{"formula": "ZnCo2Si (110) surface", "sg": "P4/mmm", "case": "3.8 Å film", "xc": "r2SCAN", "D(E) averaged from about 0.2 eV below to about 0.2 eV above E_F [states/eV per atom]": 1.180}
{"formula": "Cu4PdPt4", "sg": "I4/mmm", "xc": "r2SCAN+SOC", "D(E) averaged from about 0.2 eV below to about 0.2 eV above E_F [states/eV per atom]": 0.628}
{"formula": "InHf2B2 (110) surface", "sg": "Cmmm", "case": "9.1 Å film", "xc": "r2SCAN", "D(E) averaged from about 0.2 eV below to about 0.2 eV above E_F [states/eV per atom]": 0.346}
{"formula": "SnCo3Ta2 (10-10) surface", "sg": "P63/mmc", "case": "8.6 Å film", "xc": "r2SCAN+rVV10", "D(E) averaged from about 0.2 eV below to about 0.2 eV above E_F [states/eV per atom]": 1.177}
{"formula": "Rh3Ir2 (010) surface", "sg": "P21/m", "case": "3.8 Å film", "xc": "PBEsol", "D(E) averaged from about 0.2 eV below to about 0.2 eV above E_F [states/eV per atom]": 2.026}
{"formula": "La8Al2Ge", "sg": "C2/m", "case": "(010) surface, 7.8 Å film", "xc": "PBEsol", "D(E) averaged from about 0.2 eV below to about 0.2 eV above E_F [states/eV per atom]": 1.292}
{"formula": "Zn2Ag3Mg3 (100) surface", "sg": "Immm", "case": "5.0 Å film", "xc": "HSE06", "D(E) averaged from about 0.2 eV below to about 0.2 eV above E_F [states/eV per atom]": 0.398}
{"formula": "MoWNbTa", "sg": "P4mm", "xc": "HSE06", "D(E) averaged from about 0.2 eV below to about 0.2 eV above E_F [states/eV per atom]": 0.595, "avg. Fermi velocity v_F [10⁵ m/s]": 7.487}
{"formula": "InHf4C2As (11-20) surface", "sg": "P-6m2", "case": "6.7 Å film", "xc": "r2SCAN", "D(E) averaged from about 0.2 eV below to about 0.2 eV above E_F [states/eV per atom]": 0.534}
{"formula": "InAgLa4", "sg": "P4/mmm", "xc": "OFR2", "D(E) averaged from about 0.2 eV below to about 0.2 eV above E_F [states/eV per atom]": 1.286}
{"formula": "Ni2Fe3 (100) surface", "sg": "Pmna", "case": "8.0 Å film", "xc": "LDA", "D(E) averaged from about 0.2 eV below to about 0.2 eV above E_F [states/eV per atom]": 1.233, "spin polarization P close to the Fermi level [%]": -38.55, "maximum spin magnetic moment on a single atom [μB]": 2.593}
{"formula": "Nb2Ta", "case": "film with its surfaces parallel to the (001) planes, about 10 Å thick, with Ni for the outermost Nb", "xc": "r2SCAN", "D(E) averaged from about 0.2 eV below to about 0.2 eV above E_F [states/eV per atom]": 1.152}
{"formula": "SnRuCe (001) surface", "sg": "C2/m", "case": "14.4 Å film", "xc": "HSE06", "D(E) averaged from about 0.2 eV below to about 0.2 eV above E_F [states/eV per atom]": 0.387}
{"formula": "CaPtAl2", "sg": "R3m", "case": "(11-20) surface, 10.8 Å film", "xc": "PBEsol", "remark": "doubtful", "D(E) averaged from about 0.2 eV below to about 0.2 eV above E_F [states/eV per atom]": 0.447}
{"formula": "FeSc3C4 (010) surface", "sg": "Immm", "case": "6.5 Å film", "xc": "PBEsol", "D(E) averaged from about 0.2 eV below to about 0.2 eV above E_F [states/eV per atom]": 0.626, "spin polarization P close to the Fermi level [%]": -21.96, "maximum spin magnetic moment on a single atom [μB]": 1.137}
{"formula": "MnP-type tungsten monophosphide", "xc": "optB88-vdW", "D(E) averaged from about 0.2 eV below to about 0.2 eV above E_F [states/eV per atom]": 0.395}
{"formula": "MnFeSi2", "sg": "P21", "case": "(100) surface, 4.4 Å film", "xc": "HSE06", "D(E) averaged from about 0.2 eV below to about 0.2 eV above E_F [states/eV per atom]": 0.260, "spin polarization P close to the Fermi level [%]": -2.59, "maximum spin magnetic moment on a single atom [μB]": 3.553}
{"formula": "In3TiZr4 (100) surface", "sg": "I4/mmm", "case": "6.5 Å film", "xc": "LDA", "D(E) averaged from about 0.2 eV below to about 0.2 eV above E_F [states/eV per atom]": 1.408}
{"formula": "NbAlCN (11-20) surface", "sg": "P3m1", "case": "4.8 Å film", "xc": "PBEsol", "D(E) averaged from about 0.2 eV below to about 0.2 eV above E_F [states/eV per atom]": 0.278}
{"formula": "AgBa2Si", "case": "film with its surfaces parallel to the (11-20) planes, about 9 Å thick (on the ordered crystal's own axes), with Au for the outermost Ag", "xc": "HSE03", "remark": "doubtful: a missing or small moment may come from starting with too little spin, or none", "D(E) averaged from about 0.2 eV below to about 0.2 eV above E_F [states/eV per atom]": 0.551}
{"formula": "Zn2CuTa (110) surface", "sg": "P4/mmm", "case": "3.9 Å film", "xc": "PBEsol", "D(E) averaged from about 0.2 eV below to about 0.2 eV above E_F [states/eV per atom]": 0.590}
{"formula": "Ga3NiY3Si2 (10-10) surface", "sg": "P-62m", "case": "5.9 Å film", "xc": "r2SCAN", "D(E) averaged from about 0.2 eV below to about 0.2 eV above E_F [states/eV per atom]": 0.298}
{"formula": "IrLa2", "case": "film with its surfaces parallel to the (10-10) planes, about 11 Å thick, with Ce for the outermost La", "xc": "PBEsol+SOC", "D(E) averaged from about 0.2 eV below to about 0.2 eV above E_F [states/eV per atom]": 2.674, "maximum spin magnetic moment on a single atom [μB]": 0.788, "maximum absolute local orbital moment [μB]": 1.032}
{"formula": "AlFe2 (100) surface", "sg": "I4/mmm", "case": "4.3 Å film", "xc": "PBEsol", "D(E) averaged from about 0.2 eV below to about 0.2 eV above E_F [states/eV per atom]": 1.232, "spin polarization P close to the Fermi level [%]": -61.29, "maximum spin magnetic moment on a single atom [μB]": 2.703}
{"formula": "VScSb (100) surface", "sg": "Pnma", "case": "10.7 Å film", "xc": "PBEsol", "D(E) averaged from about 0.2 eV below to about 0.2 eV above E_F [states/eV per atom]": 0.952, "spin polarization P close to the Fermi level [%]": 1.43, "maximum spin magnetic moment on a single atom [μB]": 2.281}
{"formula": "YCuIn", "sg": "P-62m", "case": "(10-10) surface, 19.3 Å film", "xc": "LDA", "remark": "doubtful", "D(E) averaged from about 0.2 eV below to about 0.2 eV above E_F [states/eV per atom]": 0.635}
{"formula": "Fe4Mo", "sg": "I4/m", "xc": "optPBE-vdW", "D(E) averaged from about 0.2 eV below to about 0.2 eV above E_F [states/eV per atom]": 0.736, "spin polarization P close to the Fermi level [%]": 5.71, "maximum spin magnetic moment on a single atom [μB]": 2.194}
{"formula": "Co4ZrHf5 (110) surface", "sg": "P4/mmm", "case": "8.9 Å film", "xc": "r2SCAN", "D(E) averaged from about 0.2 eV below to about 0.2 eV above E_F [states/eV per atom]": 0.710, "maximum spin magnetic moment on a single atom [μB]": 1.380}
{"formula": "Ir2TaTi", "sg": "P4/mmm", "xc": "PBEsol", "D(E) averaged from about 0.2 eV below to about 0.2 eV above E_F [states/eV per atom]": 0.625, "avg. Fermi velocity v_F [10⁵ m/s]": 4.104, "polycrystalline shear modulus in the Voigt-Reuss-Hill approximation [GPa]": 108.3, "E_VRH [GPa]": 287.5, "stiffness matrix element C11 [GPa]": 463.1, "stiffness matrix element C12 [GPa]": 139.9}
{"formula": "Fe4ZrSi2 (001) surface", "sg": "P42/mnm", "case": "3.7 Å film", "xc": "HSE06", "D(E) averaged from about 0.2 eV below to about 0.2 eV above E_F [states/eV per atom]": 0.321, "spin polarization P close to the Fermi level [%]": -99.90, "maximum spin magnetic moment on a single atom [μB]": 3.207}
{"formula": "Al2FeRu", "sg": "Fm-3m", "xc": "MS-PBEl", "D(E) averaged from about 0.2 eV below to about 0.2 eV above E_F [states/eV per atom]": 0.995, "avg. Fermi velocity v_F [10⁵ m/s]": 3.489, "spin polarization P close to the Fermi level [%]": -73.93, "maximum spin magnetic moment on a single atom [μB]": 1.130}
{"formula": "niobium(IV) sulfide", "sg": "R3m", "case": "freestanding sheet, 4 layers", "xc": "PBEsol", "D(E) averaged from about 0.2 eV below to about 0.2 eV above E_F [states/eV per atom]": 0.664}